transition-state theory on HSE06-D3(BJ)//r2SCAN+rVV10 predicts that the reaction Ru(cymene)(chd) → C16H21Ru* + H* (by C-H scission, and then H2O leaves to the gas, taking the surface's OH with it; Ru(cymene)(chd) = (1,3-cyclohexadiene)(p-cymene)ruthenium) on wurtzite-type CoO(0001) surface with a bridging OH coverage of 5.7 nm⁻² (model of the native oxide of Co) (supercell area 1.40 nm², p_gas = 10 Pa) (remark: r2SCAN+rVV10 missed its lab check on sticking probabilities; a lower path may exist; an upper limit; with estimated vibrations) has a log10(r_net / s⁻¹) per site at 150 °C, competing reactions neglected of -6.1, a log10(r_net / s⁻¹) per site at 250 °C, competing reactions neglected of -4.7, a log10(r_net / s⁻¹) per site at 350 °C, competing reactions neglected of -3.9 and a log10(r_net / s⁻¹) per site at 450 °C, competing reactions neglected of -3.6.
rev-vdW-DF2//r2SCAN+rVV10 predicts that the reaction [C8H18O3P]* + Ru(tmm)(CO)3 → [C8H18O3P]Ru(tmm)(CO)2* + CO (Ru(tmm)(CO)3 = tricarbonyl(trimethylenemethane)ruthenium) at a full inhibitor layer of octylphosphonic acid (bound by OctPO3H2 + OH* → PC8H18O3* + H2O; 4.1 per nm²), less one molecule per cell, on amorphous SiO2 with 4.1 OH per nm² (1.45 nm² cell) (remark: not checked against measurements; an unconfirmed saddle; one patch of a glass that a learned potential made; the reference layer relaxed to a lower form; the slab has a lower form) has an E_TS relative to the separated reactants of 1.75 eV and an activation barrier from the adsorbed state of 2.27 eV.
r2SCAN+rVV10 predicts that the reaction O-H* + Ru(tmm)(CO)3 → O-Ru(CO)3(tmm·H)* (Ru(tmm)(CO)3 = tricarbonyl(trimethylenemethane)ruthenium) on amine-functionalized monoclinic HfO2(001) bearing 3.8 bridging NH2 and 3.8 bridging OH groups per square nanometer (1.06 nm² surface unit cell) (remark: the slab has a lower form) has a H-C distance of the bond formed in the reaction, in the product geometry of 1.10 Å and a Ru-O distance of the bond formed in the reaction, in the product geometry of 2.13 Å.
r2SCAN+rVV10 gives the reaction Ru(EtCp)* + H2 → RuH* + EtCpH on amorphous Si3N4 with 4.3 NH2 and 4.3 NH per nm², carrying the product of N-H* + Ru(EtCp)(NC4H4) → N-Ru(EtCp)* + pyrrole (1.16 nm² cell) (remark: not checked against measurements; a lower path may exist; its edge-sharing tetrahedra may be unusually reactive; one patch of a glass that a learned potential made; the precursor's own reaction is doubtful; the saddle covers only part of the step; the slab has a lower form) an activation barrier from the adsorbed state of 0.76 eV and an E_TS relative to the separated reactants of 0.67 eV.